the aqueous reaction of water with the CdTe model cluster Cd(OH)(H2O)2-TeH that breaks the Cd–Te bond (3 extra explicit H2O, pure water, hydrolysis reaction) was studied in r2SCAN-D4/SMD//B3LYP-D4 (remark: this method missed its lab check; the change with temperature is unreliable; the metal has fewer neighbors than in many solids, so may react far more easily than its film; the metal may hold too few waters; ωB97M-V's barriers on metals are below measured ones), where its log10(k_Eyring/s⁻¹) per bond at 80 °C in pure water equals 3.7 and its log10(k_Eyring/s⁻¹) per bond at 160 °C in pure water equals 4.2. the Zn-O bond-breaking reaction between HCl and Zn(OH)(H2O)2-OZn(OH)(H2O)2 in water (model cluster for oxides of In, Ga, Zn or Sn, including IGZO and ITO) (with 3 extra waters treated explicitly, 1 mol L⁻¹ preassembled etchant, metal first coordinates the incoming group) was studied in PBE0-D3(BJ)/SMD//B3LYP-D4 (remark: this method missed its lab check; the change with temperature is unreliable; the metal has fewer neighbors than in many solids, so may react far more easily than its film; the metal may hold too few waters; ωB97M-V's barriers on metals are below measured ones; forms with a further bridge, which can be much lower, were left out), where its log10 of the pseudo-first-order Eyring rate constant per bond in s⁻¹ at 80 °C and 1 mol/L preassociated etchant equals 6.7. Within LC-ωPBE-D3(BJ)/SMD//B3LYP-D4, Si–N bond cleavage by aqueous OH⁻ in the silicon nitride cluster model Si(OH)3-NHSiH3 (no additional explicit H2O molecules, 1 mol/L etchant, associative route) (remark: this method missed its lab check; the change with temperature is unreliable; with so few waters the barrier may be far off; ωB97M-V's Si-N barriers are far below those from measured etch rates) is found to have a common logarithm of the transition-state theory (TST) rate per bond per second in 1 molar etchant at 80 °C of 1.0. the aqueous cleavage of the Si-Ge bond of Si(GeH3)(OH)2-GeH3 (a cluster model of SiGe) by HF2⁻ (2 further explicit waters, etchant at 1 mol/L, associative path) was studied in r2SCAN-D4/SMD//B3LYP-D4 (remark: this method missed its lab check; the change with temperature is unreliable; ωB97M-V's barriers for Ge and SiGe are far above those from measured etch rates), where its common logarithm of the transition-state theory (TST) rate per bond per second in 1 molar etchant at 80 °C equals 4.7. the aqueous cleavage of the Si-C bond of SiF3-CH2Cl (a cluster model of a low-k film, as made or after a plasma) by water (3 further explicit waters, in pure water, associative path) was studied in PBE0-D3(BJ)/SMD//B3LYP-D4 (remark: this method missed its lab check; the change with temperature is unreliable), where its log10(k_Eyring/s⁻¹) per bond at 80 °C in pure water equals -8.4 and its log10(k_Eyring/s⁻¹) per bond at 160 °C in pure water equals -6.0. the aqueous cleavage of the B-N bond of B(NH2)(OH)-NHB(NH2)2 (a cluster model of boron nitride) by HF with H3O⁺ (3 further explicit waters, etchant at 1 mol/L, its parts already together, associative path) was studied in ωB97M-V/SMD//B3LYP-D4 (remark: this method missed its lab check; the change with temperature is unreliable; probably overstates the barrier, as another protonated group would leave first; rough, as its top isn't a saddle), where its log10 of the pseudo-first-order Eyring rate constant per bond in s⁻¹ at 80 °C and 1 mol/L preassociated etchant equals 2.8. Within ωB97M-V/C-PCM//B3LYP-D4, the aqueous cleavage of the Si-Ge bond of Si(GeH3)(OH)2-GeH3 (a cluster model of SiGe) by HF (1 further explicit water, etchant at 1 mol/L, associative path) (remark: this method missed its lab check; the change with temperature is unreliable; ωB97M-V's barriers for Ge and SiGe are far above those from measured etch rates) is found to have a common logarithm of the transition-state theory (TST) rate per bond per second in 1 molar etchant at 80 °C of -0.9. HF2⁻-induced splitting of InF2(H2O)-NHIn(OH)2(H2O) (InN model cluster) at its In–N bond under aqueous conditions (3 additional explicit water molecules, 1 M etchant, pathway in which the metal first binds the incoming group) was studied in ωB97M-V/C-PCM//B3LYP-D4 (remark: this method missed its lab check; the change with temperature is unreliable; the metal has fewer neighbors than in many solids, so may react far more easily than its film; the metal may hold too few waters; ωB97M-V's barriers on metals are below measured ones; forms with a further bridge, which can be much lower, were left out), where its common logarithm of the transition-state theory (TST) rate per bond per second in 1 molar etchant at 80 °C equals 1.7. HF2⁻-induced splitting of Ge(SiH3)3-OH (SiGe model cluster) at its Ge–O bond under aqueous conditions (microsolvated by 3 extra waters, 1 mol/L etchant, associative route) was studied in r2SCAN-D4/SMD//B3LYP-D4 (remark: this method missed its lab check; the change with temperature is unreliable), where its common logarithm of the transition-state theory (TST) rate per bond per second in 1 molar etchant at 80 °C equals 5.4. the aqueous cleavage of the Si-O bond of Si(OH)-O at a corner of the cage Si4O6, whose other corners bear H (a cluster model of SiO2) by water (helped by H3PO4) (microsolvated by 3 extra waters, 1 mol/L etchant, associative route) was studied in PBE0-D3(BJ)/SMD//B3LYP-D4 (remark: this method missed its lab check; the change with temperature is unreliable), where its common logarithm of the transition-state theory (TST) rate per bond per second in 1 molar etchant at 80 °C equals 2.7 and its common logarithm of the transition-state theory (TST) rate per bond per second in 1 molar etchant at 160 °C equals 2.6. the aqueous cleavage of the Ge-Si bond of GeH2-Si on an edge of a ten-atom cage cut from silicon and capped with H, as on a (100) face, with Si elsewhere (a cluster model of SiGe) by F⁻ (1 M etchant, +3 explicit H2O, direct reaction, no adduct formed) was studied in PBE0-D3(BJ)/SMD//B3LYP-D4 (remark: this method missed its lab check; the change with temperature is unreliable; ωB97M-V's barriers for Ge and SiGe are far above those from measured etch rates), where its common logarithm of the transition-state theory (TST) rate per bond per second in 1 molar etchant at 80 °C equals -12.5. Within DLPNO-CCSD(T)/CBS//B3LYP-D4 plus ωB97M-V/SMD solvation, OH⁻-induced splitting of Al(OH)2(H2O)-PH2 (AlP model cluster) at its Al–P bond under aqueous conditions (with 3 extra water molecules treated explicitly, 1 mol L⁻¹ etchant, via hydrolysis) (remark: this method missed its lab check; the change with temperature is unreliable; the metal has fewer neighbors than in many solids, so may react far more easily than its film; the metal may hold too few waters; ωB97M-V's barriers on metals are below measured ones) is found to have a common logarithm of the transition-state theory (TST) rate per bond per second in 1 molar etchant at 80 °C of 7.6. aqueous-phase H3PO4 attack cleaving the Hf–N linkage of the Hf(OH)3-NHHf(OH)3 cluster representing an oxidized hafnium nitride surface (3 additional explicit water molecules, 1 M etchant, pathway in which the metal first binds the incoming group) was studied in PBE0-D3(BJ)/SMD//B3LYP-D4 (remark: this method missed its lab check; the change with temperature is unreliable; another path, with a much lower barrier, may be taken instead; rough, as its top isn't a saddle; the metal has fewer neighbors than in many solids, so may react far more easily than its film; the metal may hold too few waters; ωB97M-V's barriers on metals are below measured ones; forms with a further bridge, which can be much lower, were left out), where its common logarithm of the transition-state theory (TST) rate per bond per second in 1 molar etchant at 80 °C equals 4.4 and its common logarithm of the transition-state theory (TST) rate per bond per second in 1 molar etchant at 160 °C equals 6.3. Si-Si bond breaking in SiH2-Si by H2O with NH3 assistance, edge site, ten-atom Si cage with H termination, (100)-face cluster model, aqueous (1 M etchant, +3 explicit H2O, direct reaction, no adduct formed) was studied in r2SCAN-D4/SMD//B3LYP-D4 (remark: this method missed its lab check; the change with temperature is unreliable), where its common logarithm of the transition-state theory (TST) rate per bond per second in 1 molar etchant at 80 °C equals 1.3. Within LC-ωPBE-D3(BJ)/SMD//B3LYP-D4, Si-H bond oxidation by HO2⁻ in water (Si cluster model Si(SiH3)F2-H) (reactants plus 3 explicit H2O, etchant conc. 1 M, multistep oxidative route) (remark: this method missed its lab check) is found to have a common logarithm of the transition-state theory (TST) rate per bond per second in 1 molar etchant at 25 °C of -3.5. Within ωB97M-V/C-PCM//B3LYP-D4, Ge–Ge scission by HF in aqueous media (germanium modeled as the GeH2(GeH3)–GeH3 cluster) (+1 explicit H2O, [etchant] = 1 M, direct attack, no adduct formed) (remark: this method missed its lab check; the change with temperature is unreliable; ωB97M-V's barriers for Ge and SiGe are far above those from measured etch rates) is found to have a common logarithm of the transition-state theory (TST) rate per bond per second in 1 molar etchant at 80 °C of -21.7.